First-principles data

[LAK] selenium dioxide [Cc]: calculated min. direct gap = 3.951 eV
[rev-vdW-DF2] HfTi2S4Se2 [P-3m1]: formation enthalpy = -1.44 eV/atom
[r²SCAN] La2InGa [P4/mmm]: formation enthalpy = -0.64 eV/atom
[r2SCAN+SOC] Ti3Sn [Pm-3m]: mean density of states in a window of roughly ±0.2 eV centred on EF = 1.227 states/eV per atom
[PBEsol+DMFT] CaPdS2O [Cmcm]: largest local d moment surviving at long times in the paramagnet = 0.191 μ_B, instantaneous d-shell moment (maximum over sites) = 0.964 μ_B, quasiparticle mass renormalization = 1.174
[optB88-vdW] YAgSSe [P21], at 6 GPa: reciprocal of the direction-averaged inverse hole effective mass = 0.495 m_0
[r²SCAN] PtAgNi2Al4 [Amm2]: formation enthalpy = -0.58 eV/atom
[r²SCAN] WTi2Mo2C5 [R3m]: mean density of states in a window of roughly ±0.2 eV centred on EF = 0.464 states/eV per atom
[HSE06] K2PdO2 [Immm]: calculated min. direct gap = 3.491 eV
[rSCAN] AgHg2AlSe4 [I-42m]: calculated min. direct gap = 0.468 eV
[GGA-PBEsol] BaHfSb2O8 [C2/m]: formation enthalpy = -2.15 eV/atom
[r2SCAN+rVV10] Pb3CdSe4 [Amm2] (remark: doubtful): extinction coefficient κ (λ = 589 nm) = 1.532
[GGA-PBEsol] CoAg6Al [P4/mmm], +0.75% isotropic strain within the (001) plane: strain perpendicular to the (001) plane = -1.061 %
[r²SCAN] MgAgZn2S4 [Ama2]: Debye temperature (elastic) = 261.9 K
[GGA-PBEsol] MgHgBeS3 [P3m1]: mean atomic volume = 20.5 Å3/atom
[GGA-PBEsol] MgAg5 [C2/m]: mean atomic volume = 16.8 Å3/atom
[r²SCAN] BaCdBiF [P4/nmm]: mean atomic volume = 26.9 Å3/atom
[LDA] FeTi2Si2 [P4/mbm]: net magnetic moment μ = 0.06 μB per atom
[LDA] Zr3NbAl2N2 [P3m1]: mean density of states in a window of roughly ±0.2 eV centred on EF = 0.474 states/eV per atom
[HSE06] Ca2LaCuSe4 [Cmmm]: calculated Eg = 2.16 eV
[HSE06] Mo2CrRhN [P4/mmm] (remark: doubtful): calculated Eg = 0.00 eV
[r²SCAN] Sc4C2SbAs [P-6m2], -0.5% biaxial strain in the (11-20) plane: mean atomic volume = 17.2 Å3/atom
[G0W0+BSE] KN3 [R-3m]: exciton binding energy (lowest direct state) = 4.151 eV, photon energy of the first optically allowed exciton resonance = 6.430 eV, n at 589 nm including e–h interaction = 1.543
[PET-OMat-S (machine-learned potential)] NbSi7C8 [P3m1]: mean atomic volume = 11.0 Å3/atom